We ran r²SCAN on the (101) surface plane of BaIr2B2 (barium iridium boride) (I4/mmm) (3.7 Å film) and found that its mean distance to the closest neighbouring atom is 2.277 angstrom, its film thickness t from the outermost nuclear positions is 2.337 angstrom and its closest atom–atom distance is 2.031 angstrom. We ran HSE06 on Zr2N2O (010) (C2/m) (6.4 Å film) and found that its mean distance to the closest neighbouring atom is 2.056 angstrom, its film thickness t from the outermost nuclear positions is 4.750 angstrom and its closest atom–atom distance is 2.004 angstrom. We ran r²SCAN on the (110) surface plane of LaZn4 intermetallic (Cmcm) (21.3 Å film) and found that its mean distance to the closest neighbouring atom is 2.643 angstrom, its film thickness t from the outermost nuclear positions is 19.34 angstrom and its closest atom–atom distance is 2.455 angstrom. When the (11-20) surface of TiV2NiSi2 (R-3m) (5.5 Å film) is calculated with r²SCAN (remark: doubtful), the mean distance to the closest neighbouring atom is 2.370 angstrom, the film thickness t from the outermost nuclear positions is 4.075 angstrom and the closest atom–atom distance is 2.279 angstrom. When the (311) surface of Pu3Ga (Pm-3m) (8.0 Å film) is calculated with PBEsol (remark: not the ground state), the mean distance to the closest neighbouring atom is 2.998 angstrom, the film thickness t from the outermost nuclear positions is 6.674 angstrom and the closest atom–atom distance is 2.970 angstrom. We ran HSE06 on In2Rb2As2O (010) (C2/m) (8.6 Å film) and found that its mean distance to the closest neighbouring atom is 2.462 angstrom, its film thickness t from the outermost nuclear positions is 6.733 angstrom and its closest atom–atom distance is 2.023 angstrom. We ran r²SCAN on the (100) surface of MgTi2Pt2 (P4/mbm) (3.8 Å film) and found that its mean distance to the closest neighbouring atom is 2.492 angstrom, its film thickness t from the outermost nuclear positions is 2.229 angstrom and its closest atom–atom distance is 2.396 angstrom. We ran r²SCAN on the (11-20) surface of Mg2LaAu4Zn (R-3m) (9.0 Å film) and found that its mean distance to the closest neighbouring atom is 2.760 angstrom, its film thickness t from the outermost nuclear positions is 6.890 angstrom and its closest atom–atom distance is 2.667 angstrom. We ran HSE06 on the (001) surface of LaAl3O6 (C2/c) (8.2 Å film) and found that its mean distance to the closest neighbouring atom is 1.771 angstrom, its film thickness t from the outermost nuclear positions is 7.237 angstrom and its closest atom–atom distance is 1.669 angstrom. We ran HSE06 on the (100) surface plane of CsTl2NbTe4 (cesium thallium niobium telluride) (I-42m) (16.4 Å film) and found that its mean distance to the closest neighbouring atom is 2.926 angstrom, its film thickness t from the outermost nuclear positions is 15.74 angstrom and its closest atom–atom distance is 2.577 angstrom. When zeta-V4C3 (10-11) (5.0 Å film) is calculated with r²SCAN, the mean distance to the closest neighbouring atom is 1.925 angstrom, the film thickness t from the outermost nuclear positions is 4.731 angstrom and the closest atom–atom distance is 1.867 angstrom. When CdBa2B2O6 (100) (C2/m) (8.5 Å film) is calculated with HSE06, the mean distance to the closest neighbouring atom is 1.706 angstrom, the film thickness t from the outermost nuclear positions is 8.004 angstrom and the closest atom–atom distance is 1.340 angstrom.